DFT results

formula & space group & functional & bulk modulus K [GPa] \\
\hline
Nb11MnSi24 & C222 & GGA-PBEsol & 188 \\
C₃In₂Mn₆ & P4₂/m & r²SCAN & 116 \\
Ge₁₀LiMoSe₄Te₈ & Cm & r2SCAN+rVV10 & 38 \\
AlF₆In & Fm3̄m & r²SCAN & 114 \\
O₆Sc₃Y & Ia3̄ & r²SCAN & 175 \\
KNa₂O₄V & I4̄2m & r²SCAN & 47 \\
BrI₂Li₃ & Cmc2₁ & r2SCAN+rVV10 & 19 \\
Be₂CaO₄Sr & I4̄ & r2SCAN+rVV10 & 137 \\
AgHf₄Hg & P4/mmm & r2SCAN+rVV10 & 126 \\
Li9In2N5 & P-1 & r²SCAN & 77 \\
BF₁₀V₂ & P1 & r2SCAN+U+rVV10 & 16 \\
B₆Mg₂NaSc₂ & P6̄m2 & r²SCAN & 93 \\
Au₃MnSn₄ & P6₃mc & r²SCAN & 82 \\
L12 Pt3Zn & Pm-3m & r²SCAN & 236 \\
LaPrNi8Ru2 & Pmm2 & r²SCAN & 147 \\
Zn3PtW4O16 & P-1 & r2SCAN+U & 111 \\
CoGe₆Sc₂ & Amm2 & r²SCAN & 96 \\
F₄HgRb₂ & Cmce & r2SCAN+rVV10 & 39 \\
B₂BiGaHf₂ & Imm2 & GGA-PBEsol & 119 \\
Cs₃InS₃ & C2/m & r2SCAN+rVV10 & 18 \\
Pd₁₆Sc₆Si₇ & Fm3̄m & r²SCAN & 136 \\
Al₂As₄CdSi & I4̄ & r2SCAN+rVV10 & 74 \\
SSeZn₂ & P4̄m2 & r²SCAN & 71 \\
Ge₇Nb₄Ni₃ & F222 & r²SCAN & 158 \\